First-principles data

When AlWC₂ [P3m1, trigonal] is calculated with TM, the near-Fermi-level density of states (DOS, window half-width ≈ 0.2 eV) is 0.434 states/eV per atom and the average electron speed at the Fermi level is 3.141 10⁵ m/s.